Task: estimate the r2SCAN+rVV10 result for SnCl₄·2H₂O (space group Pbcn, No. 60).
Answer: ΔE(VB1–VB2) 0.00 eV

Task: estimate the r2SCAN meta-GGA result for LiGeSe₂ (space group P1̄, No. 2).
Answer: ΔE(VB1–VB2) 0.02 eV

Q: What does r2SCAN meta-GGA give for LaInF₆ (space group Fm3̄m, No. 225)?
A: The ΔE(VB1–VB2) is 0.00 eV.

Q: What does r2SCAN meta-GGA give for LiSrAl3N4 (space group P-1)?
A: The ΔE(VB1–VB2) is 0.16 eV.

Q: What does r2SCAN+rVV10 give for Rb3ICl2 (space group P-3m1)?
A: The ΔE(VB1–VB2) is 0.00 eV.

Task: estimate the r2SCAN+rVV10 result for Li2AgYBr6 (space group C2).
Answer: ΔE(VB1–VB2) 0.01 eV

Task: estimate the r2SCAN+rVV10 result for FrRb₄Br₅ (space group Immm, No. 71).
Answer: ΔE(VB1–VB2) 0.02 eV

Q: What does r2SCAN+rVV10 give for C₁₂H₁₇PS₃ (space group P2₁, No. 4)?
A: The ΔE(VB1–VB2) is 0.00 eV.

Task: estimate the r2SCAN meta-GGA result for CaC2O4 (space group Pmna).
Answer: ΔE(VB1–VB2) 0.00 eV

Q: What does r2SCAN+rVV10 give for C35H30BrFN4O4 (space group P1)?
A: The ΔE(VB1–VB2) is 0.24 eV.

Task: estimate the r2SCAN meta-GGA result for Cs₃NaBe₂H₈ (space group P3̄m1, No. 164).
Answer: ΔE(VB1–VB2) 0.04 eV

Q: What does r2SCAN meta-GGA give for Ag₃RuF₇ (space group Cm, No. 8)?
A: The ΔE(VB1–VB2) is 0.00 eV.

Q: What does r2SCAN meta-GGA give for KLaO₂ (space group R3̄m, No. 166)?
A: The ΔE(VB1–VB2) is 0.00 eV.

Task: estimate the r2SCAN+rVV10 result for CsRb4KSb2 (space group P-6m2).
Answer: ΔE(VB1–VB2) 0.28 eV

Q: What does r2SCAN meta-GGA give for FrSr₂Ta₃O₁₀ (space group P4/mmm, No. 123)?
A: The ΔE(VB1–VB2) is 0.00 eV.

Task: estimate the r2SCAN+rVV10 result for TlLaI (space group R-3m).
Answer: ΔE(VB1–VB2) 0.31 eV